{"formula": "the gas-phase reaction Hf(SH)4 → Hf(SH)3 + SH", "xc": "PBE0-D3(BJ)", "Hf-L bond length in the reactant (L = leaving ligand, bound through S) [Å]": 2.408, "total bond order to the leaving ligand (Wiberg-Mayer analysis)": 1.11, "relaxed force constant of the bond that breaks [N/m]": 203, "q_Bader(LG), reactant (LG = leaving group) [e]": -0.55, "non-ZPE-corrected dissociation energy to fragments in their unrelaxed geometries [kJ/mol]": 427}
{"formula": "Ru (0001), bare", "case": "reaction C6H17N2Si* + H2O → SiMe2(NMe2)2 + OH* at a full inhibitor layer of bis(dimethylamino)dimethylsilane (bound by SiMe2(NMe2)2 → SiC6H17N2* + ½ H2; 1.9 per nm²), cell footprint 1.57 nm², gas pressure set to 10 Pa", "xc": "transition-state theory on optB88-vdW//r²SCAN+rVV10", "remark": "r2SCAN+rVV10 missed its lab check on layers' densities and losses; the loss may only thin the layer; the reference surface relaxed to a lower form", "log10 of the net turnover frequency in s⁻¹ at 150 °C, neglecting competing reactions": -3.7, "log10 of the net turnover frequency in s⁻¹ at 250 °C, neglecting competing reactions": -2.8, "log10 of the net turnover frequency in s⁻¹ at 350 °C, neglecting competing reactions": -2.1, "log10 of the net turnover frequency in s⁻¹ at 450 °C, neglecting competing reactions": -1.7}
{"formula": "methylated amorphous SiO2 (a model of SiOCH), with 2.8 Si-CH3 and 1.4 OH per nm², carrying the product of O-H* + Ru(cymene)(chd) → O-Ru(cymene)(chd·H)*", "case": "reaction Ru(cymene)(chd·H)* + H2 → RuH(cymene)* + chd·H2, 1.45 nm² cell, gas at 10 Pa", "xc": "transition-state theory on optB88-vdW//r²SCAN+rVV10", "remark": "not checked against measurements; a higher saddle may lie on the way; a lower path may exist; one patch of a glass that a learned potential made; the slab may have a lower form", "Arrhenius activation energy at 250 °C, relative to the adsorbed state [eV]": 0.71, "log10 of the rate constant from the adsorbed state in s⁻¹ at 250 °C": 4.8, "log kb (base 10, backward reaction, s⁻¹) at 250 °C": 7.1, "log10 of the reaction probability at 250 °C": -7.9}
{"formula": "Ga dangling bond (backed by three N) with added H near the interface of Al2O3 on Al0.25Ga0.75N(0001)", "case": "0.8 Å inside Al0.25Ga0.75N from interface 1, Al2O3/Al0.25Ga0.75N on the (0001) Ga face", "xc": "TASK", "remark": "one site in one model; shallow levels aren't counted; a lower structure may be missing; the passivant doesn't stay bonded at the defect; the defect moves or rebonds away from this site", "q(EF = E_VBM), Al0.25Ga0.75N [e]": 2, "stable charge state at the CBM of Al0.25Ga0.75N [e]": 0.00}
{"formula": "protonolysis reaction TaF5 + CH3CH(CH3)OH → Ta(CH3CH(CH3)O)F4 + HF in the gas phase", "xc": "transition-state theory with Eckart tunneling on ωB97M-V//ωB97X-D3(BJ)", "remark": "this method missed its lab check on rates; overstated, as the saddle lies below the reactants", "log10 of the high-pressure-limit rate constant (cm³ molecule⁻¹ s⁻¹) at 100 °C": -12.9, "log10 of the high-pressure-limit rate constant (cm³ molecule⁻¹ s⁻¹) at 200 °C": -13.4, "log10 of the high-pressure-limit rate constant (cm³ molecule⁻¹ s⁻¹) at 300 °C": -13.7, "log10 of the high-pressure-limit rate constant (cm³ molecule⁻¹ s⁻¹) at 400 °C": -13.9}
{"formula": "gaseous PHBr", "case": "name: bromohydridophosphorus", "xc": "binary-encounter-Bethe (BEB) theory on Hartree-Fock orbitals with an ωB97M-V threshold", "remark": "not checked against measurements", "peak electron-impact TICS [Å²]": 8.07, "incident electron energy at maximum ionization cross section [eV]": 60}
{"formula": "gas-phase ligand-exchange reaction NbF5 + Al(C2H5)3 → Nb(C2H5)F4 + Al(C2H5)2F", "xc": "ωB97X-D3(BJ)", "d(Nb-F) for the reacting bond of reactant 1 [Å]": 1.87, "Mayer bond order of the first reactant's reacting niobium–fluorine bond": 0.93, "net charge on the Nb atom in reactant 1 by Hirshfeld partitioning [e]": 1.16, "second reactant's reacting Al–C bond length [Å]": 1.96, "MBO of the reacting Al–C bond in reactant 2": 1.03, "Hirshfeld charge at the Al center of the second reactant [e]": 0.57}
{"formula": "α-Al2O3", "case": "native O interstitial neighboring a native O interstitial, charge 0, C2 symmetry, atom: one of the defect's two O, with 1 O and 2 Al as neighbours", "xc": "r²SCAN", "remark": "the structure may be metastable in r2SCAN", "on-site force constant along the stiffest axis (all other atoms fixed) [eV/Å²]": 56.6, "self-force constant along the middle principal axis with the rest of the lattice frozen [eV/Å²]": 28.0, "on-site force constant along the softest direction (all other atoms fixed) [eV/Å²]": 6.65}
{"formula": "monoclinic Ga2O3", "case": "O vacancy, defect charge 0, O site with CN = 3, host d(O–Ga) = 1.84–1.94 Å", "xc": "r²SCAN", "remark": "the vacancy's electrons may be shared out unevenly", "mean Bader charge on 2 Ga atoms at 1.6 Å from the defect centre [e]": 1.32, "net Bader charge of one gallium atom located 2.1 Å from the centre of the defect [e]": 1.89, "net Bader charge of one oxygen atom located 2.7 Å from the centre of the defect [e]": -1.31, "mean Bader charge on 2 O atoms at 2.8 Å from the defect centre [e]": -1.29, "mean Bader charge on 6 O atoms at 2.9 Å from the defect centre [e]": -1.30, "mean Bader charge on 3 O atoms at 3.0 Å from the defect centre [e]": -1.31}
{"formula": "Mo", "sg": "Im-3m", "case": "in tension along [221], other stresses relaxed", "xc": "r²SCAN", "remark": "past the first instability in r2SCAN", "strain perpendicular to both the pulling direction and [1-10] at 22.5% axial extension [%]": -6.6, "strain perpendicular to both the pulling direction and [1-10] at 25% axial extension [%]": -7.4, "strain perpendicular to both the pulling direction and [1-10] at 27.5% axial extension [%]": -8.4}
{"formula": "a-InGaZnO4 (cooling rate 270 K/ps)", "case": "Ga atom (bonded to 4 O; 3.38 Å from the defect) at interstitial H (charge -1; as H on metal; nearest metals Zn at 1.7 Å, In at 2.0 Å, Zn at 2.1 Å, Ga at 2.7 Å and Ga at 3.4 Å)", "xc": "LAK on r²SCAN geometries", "remark": "such values missed their lab check; a learned potential made the glass; usually not the lowest form at this charge", "C_Q (e²qQ/h) of ⁷¹Ga [MHz]": 11.7}
{"formula": "Ge-Si bond breaking by HF2⁻(aq) in SiGe modeled as a Ge(SiH3)(OH)2-SiH3 cluster", "case": "3 additional explicit H₂O, etchant at 1 mol L⁻¹, associative reaction path", "xc": "DLPNO-CCSD(T)/CBS//B3LYP-D4 plus ωB97M-V/SMD solvation", "remark": "this method missed its lab check", "G(product complex) − G(separated reactants) at 25 °C [kJ/mol]": -12.6}
{"formula": "diamond cubic Si", "sg": "Fd-3m", "case": "Sc on Si's site, charge 0, spin 1/2, about Cs symmetry, nucleus: Si with 4 Si at 2.35 to 2.36 Å, 7.19 Å from the atom with the most spin", "xc": "DD-PBE0 on HSE06 geometries", "remark": "sensitive to the k-mesh", "Voronoi atomic spin population ρ [electrons]": 0.009}
{"formula": "the gas-phase reaction Al(C2H5)2(EtCp) → Al(C2H5)(EtCp) + C2H5", "xc": "a collision-limit estimate on PBE0-D3(BJ) with Lindemann falloff", "remark": "not checked against measurements", "upper bound on the rate constant as log10(k/s⁻¹), 300 °C, 100 Pa N2": -5.6}
{"formula": "Ni2LuB2C", "sg": "#139", "case": "r2SCAN lattice parameters and atomic positions", "xc": "r²SCAN+SOC + Boltzmann transport with a constant mean free path", "remark": "not checked against measurements", "transverse Lorentz-force magnetoresistance Δρ/ρ (mean over three axes, B × MFP = 100 T nm) [%]": 1.0, "transverse Lorentz-force magnetoresistance Δρ/ρ (mean over three axes, B × MFP = 1000 T nm) [%]": 27, "longitudinal orbital MR ratio [ρ(B) − ρ(0)]/ρ(0) at Bℓ = 100 T nm, three-axis mean [%]": 0.52, "longitudinal orbital MR ratio [ρ(B) − ρ(0)]/ρ(0) at Bℓ = 1000 T nm, three-axis mean [%]": 16}
{"formula": "gas-phase dissociative ionization e⁻ + SiF3(SMe) → SiF2(SMe) + F⁺ + 2 e⁻", "xc": "B2GP-PLYP-D3(BJ)//ωB97X-D3(BJ)", "remark": "not checked against measurements", "Eth (thermochemical, 0 K) [eV]": 24.16}
{"formula": "gaseous SiBrCl3", "case": "10 Pa in 100 Pa of N2", "xc": "unimolecular rate theory on CCSD(T)//PBE0-D3(BJ)", "remark": "the same calculation in ωB97M-V missed its lab check on main-group rates", "common logarithm of the upper bound to the total one-step unimolecular thermal decomposition rate in s⁻¹ at 100 °C": -36.5, "common logarithm of the upper bound to the total one-step unimolecular thermal decomposition rate in s⁻¹ at 200 °C": -25.5, "common logarithm of the upper bound to the total one-step unimolecular thermal decomposition rate in s⁻¹ at 300 °C": -18.5, "common logarithm of the upper bound to the total one-step unimolecular thermal decomposition rate in s⁻¹ at 400 °C": -13.7}
{"formula": "bare Cu(111)", "case": "reaction Hf(NMe2)4 → Hf(NMe2)3* + NMe2* (Hf(NMe2)4 = tetrakis(dimethylamido)hafnium) at a full inhibitor layer of 1-hexyne (bound by BuCCH → C6H9* + ½ H2; 6.1 per nm²), 1.48 nm² cell, gas at 10 Pa", "xc": "transition-state theory on rev-vdW-DF2//r²SCAN+rVV10", "remark": "not checked against measurements; a surface atom is drawn up, over an unknown barrier; from a constrained structure, not a true saddle; its electronic state is in doubt; the final products' energy is unknown; with estimated vibrations", "log10 of the net turnover frequency in s⁻¹ at 150 °C, neglecting competing reactions": -49.6, "log10 of the net turnover frequency in s⁻¹ at 250 °C, neglecting competing reactions": -41.2, "log10 of the net turnover frequency in s⁻¹ at 350 °C, neglecting competing reactions": -35.4}
{"formula": "the gas-phase dissociation MoMe6 → MoMe5 + CH3", "xc": "B2GP-PLYP-D3(BJ)//ωB97X-D3(BJ)", "remark": "not checked against measurements", "bond dissociation energy at 0 K [eV]": 1.05}
{"formula": "CH2NH adsorbed on the Si-terminated (10-11) surface of hexagonal MoSi2", "xc": "r²SCAN+rVV10//rev-vdW-DF2", "remark": "the same calculation in rev-vdW-DF2 missed its lab check on binding energies", "Gibbs adsorption energy within the harmonic approximation at 200 °C and 10 Pa [eV]": -0.98, "Gibbs adsorption energy within the harmonic approximation at 300 °C and 10 Pa [eV]": -0.70, "Gibbs adsorption energy within the harmonic approximation at 400 °C and 10 Pa [eV]": -0.42}
{"formula": "gaseous MoF2(OH)", "case": "name: difluoro(hydroxo)molybdenum", "xc": "B2GP-PLYP-D3(BJ)//ωB97X-D3(BJ)", "remark": "not checked against measurements; a ground state's spin is unsure; spin-contaminated", "adiabatic EA [eV]": 0.96, "anion VDE [eV]": 1.06}
{"formula": "gas-phase dissociative ionization e⁻ + GaMe2I → GaMeI⁺ + CH3 + 2 e⁻", "xc": "B2GP-PLYP-D3(BJ)//ωB97X-D3(BJ)", "remark": "not checked against measurements", "Eth (thermochemical, 0 K) [eV]": 9.72}
{"formula": "amorphous-phase Al3O3N", "case": "reaction Al-N + H2O → Al-OH + H-N of one molecule with one Al-N bond, scission of one typical 1.78 Å bond, first shell of attacked Al: 2 O + 2 N, of departing N: 4 Al, Al–N–Al angles involving this bond 94°, 110° and 116°", "xc": "transition-state theory on r²SCAN+rVV10", "remark": "not checked against measurements; a learned potential made the glass; other bonds change too; may be several orders of magnitude too high; the search is unsure in glasses with a metal; rough, as the saddle's unstable mode wasn't resolved; the attacked bond doesn't fully break; a higher saddle may lie on the way; no tunnelling or back reaction", "decadic logarithm of the rate coefficient in s⁻¹ for a molecule in the site neighbouring the bond at 25 °C": -7.1, "log10 of the reaction rate per bond in s⁻¹ at 25 °C, in equilibrium with the gas at 1 bar": -22.9}
{"formula": "W (110), bare", "case": "reaction Ru(EtCp)2 → C14H17Ru* + H* (by C-H scission; Ru(EtCp)2 = bis(ethylcyclopentadienyl)ruthenium) at a full inhibitor layer of aniline (bound by aniline → C6H6N* + ½ H2; 2.0 per nm²), less one molecule per cell,, cell footprint 1.48 nm², gas pressure set to 10 Pa", "xc": "transition-state theory on rev-vdW-DF2//r²SCAN+rVV10", "remark": "not checked against measurements; with estimated vibrations", "log10 of the net turnover frequency in s⁻¹ at 150 °C, neglecting competing reactions": 4.2, "log10 of the net turnover frequency in s⁻¹ at 250 °C, neglecting competing reactions": 4.1, "log10 of the net turnover frequency in s⁻¹ at 350 °C, neglecting competing reactions": 4.1}
{"formula": "gas-phase reaction Fe(PF3)5 → Fe(PF3)4 + PF3", "xc": "a collision-limit estimate on ωB97M-V//PBE0-D3(BJ)", "remark": "not checked against measurements", "maximum possible log10 k∞ at 200 °C, k∞ in s⁻¹": 4.5, "maximum possible log10 k∞ at 300 °C, k∞ in s⁻¹": 7.4, "maximum possible log10 k∞ at 400 °C, k∞ in s⁻¹": 9.4}
{"formula": "gas-phase dissociative electron attachment e⁻ + PhPO3H2 → C6H6O2P⁻ (SMILES O=[P](O)c1ccccc1) + OH", "case": "parent molecule: phenylphosphonic acid", "xc": "PBE0-D3(BJ)//ωB97X-D3(BJ)", "remark": "not checked against measurements", "Eth (thermochemical, 0 K) [eV]": 2.92}
{"formula": "amorphous silicon nitride with 20 at.% incorporated H (SiN:H, simulated as Si44N62H26)", "case": "one CO molecule, static geometry at the minimum-energy site of one simulation cell, centre 2.91 Å from the closest atom of the guest-free glass, closest contact C···H = 2.39 Å", "xc": "r²SCAN+rVV10", "remark": "the glass is a bond-switching model; for the intact gas, which may also react with the glass", "highest harmonic eigenfrequency of the guest with the glass immobilised [1/cm]": 2160, "2nd highest harmonic frequency from the guest-only partial Hessian [1/cm]": 140, "3rd highest harmonic frequency of the guest (host atoms fixed) [1/cm]": 120, "4th highest guest harmonic frequency in the frozen-host approximation [1/cm]": 80, "5th highest guest harmonic frequency in the frozen-host approximation [1/cm]": 40, "6th highest guest harmonic frequency in the frozen-host approximation [1/cm]": 40}
{"formula": "Cl⁻ formation from gaseous VCl3(NCO) by electron-induced ion-pair dissociation, leaving VCl2(NCO)⁺", "xc": "PBE0-D3(BJ)//ωB97X-D3(BJ)", "remark": "not checked against measurements", "Eth (thermochemical, 0 K) [eV]": 8.55}
{"formula": "clean (001)-oriented C54 TiSi2 surface", "case": "Si atom (in H7NSi3; bonded to 2 H and N, and to Ti of the surface) of reacted trisilylamine (split into H8NSi3 (on Si and Ti) and H (on Si and Ti)), adsorbed at an areal density of 0.64/nm²", "xc": "RPBE ΔSCF on r²SCAN+rVV10 geometries", "remark": "not checked against measurements; the thin slab distorts; the surface is metastable, as it has a lower form; other products may be lower", "Si 2p3/2 CLS (reference: Si bonded to 3 H and N in SiH3(NSi2H6) gas, WF of the adsorbate-free surface added) [eV]": -3.49}
{"formula": "unsupported 8-cation-layer HfO2 (112) slab cleaved from the tetragonal P42/nmc phase", "case": "indexing cell: 3.6 × 3.6 × 5.2 Å, supercell: 1×2, surfaces: bare", "xc": "r²SCAN+rVV10", "remark": "not checked against measurements; it may have no barrier to the lower form; only metastable", "surface energy γ (mean of both faces) [J m-2]": 2.08, "ΔE_tot w.r.t. the bulk P21/c phase [meV per cation]": 716.6, "relative energy (vs. this slab's lowest-energy structure found) [meV per cation]": 83, "unsigned vacuum potential jump ΔV_vac between opposite faces [eV]": 0.00}
{"formula": "amorphous multicomponent oxide with In, Ga and Zn cations in a mole ratio of 4:1:1", "case": "In atom (neighbours O at 2.13, 2.17, 2.21, 2.22, 2.23 and 2.25 Å; nearest metal Zn at 3.07 Å; 2.38 Å from the defect) at interstitial H (charge +1; as a hydroxyl; nearest metals In at 2.4 Å, In at 2.6 Å, In at 2.7 Å, Zn at 2.7 Å and In at 3.1 Å)", "xc": "r²SCAN", "remark": "not checked against measurements; a learned potential made the glass; without the cell's charged background, about 0.2 eV higher per unit of positive charge; with the core hole its sign may differ", "initial-state In 1s core-level shift (CLS) from the mean In binding energy in the defect-free film [eV]": 0.32, "initial-state In 1s core-level binding energy shift relative to the same atom in the defect-free structure [eV]": 0.39}
{"formula": "gaseous CoCl(CO)⁺", "case": "quartet, cation of: carbonylchlorocobalt", "xc": "ωB97X-D3(BJ)", "distance between the cobalt and chlorine atoms [Å]": 2.051, "distance between the cobalt and carbon atoms [Å]": 2.084, "C–Co–Cl interatomic angle [degrees]": 168}